Calculated properties

1. Li2InGaSi2Te2Se6 (space group P1): the study of doping limits (r2SCAN+rVV10, against HSE06's band edges) p-type Fermi level limit above E_v 0.87 eV, n-type doping limit below the conduction band minimum 1.19 eV, lesser of the p-type doping limit above E_V and the n-type doping limit below E_C 0.87 eV
2. Zn2Ga2S5 (space group C2): the study of doping limits (r2SCAN, against HSE06's band edges) p-type Fermi level limit above E_v 1.02 eV, n-type doping limit below the conduction band minimum 0.93 eV, lesser of the p-type doping limit above E_V and the n-type doping limit below E_C 0.93 eV
3. Y2Se3 (space group Pnma): the study of doping limits (r2SCAN+rVV10, against HSE06's band edges) p-type Fermi level limit above E_v -0.16 eV, n-type doping limit below the conduction band minimum -1.31 eV
4. TlLa15O24 (space group R-3): the study of doping limits (r2SCAN, against HSE06's band edges) p-type Fermi level limit above E_v 1.07 eV, n-type doping limit below the conduction band minimum 1.55 eV, lesser of the p-type doping limit above E_V and the n-type doping limit below E_C 1.07 eV